Computed values

| crystal | space group | system | method | surface formation energy [J m-2] |
|---|---|---|---|---|
| HfZrO(010) | P2_1/c, #14 | - | r²SCAN | 1.92 |
| CdIn2SnAs4(103) | I-42m, #121 | - | RPBE | 0.41 |
| La3Pd2Cu3(041) | Cmcm, #63 | - | r²SCAN | 1.01 |
| W2Mo3Si3 | Ibam | (031) surface | r²SCAN | 2.63 |